| crystal | case | method | remark | result |
|---|---|---|---|---|
| Al/P co-doped tetragonal Hf0.5Zr0.5O2 (P42/nmc) with 3.12% Al and 3.12% P on the cation sites | cell and ions relaxed to zero stress, single Hf15Zr15AlPO64 SQS cell | r2SCAN+rVV10 | the tetragonal cell is distorted, and is tetragonal only on average | V/N_cation 33.17 Å^3 |
| (Li, Hf)-codoped w-GaN with Li on 12.5% and Hf on 25% of cation sites | σ = 0, Ga30Hf12Li6N48 SQS (one configuration), homogeneous P reversal, wurtzite → h-BN-like → inverted wurtzite | r2SCAN+rVV10 | - | V/N_cation at the transition state 23.52 Å^3; transition-state c/a ratio 1.327; theoretical energy gap (at the transition state) 1.8 eV |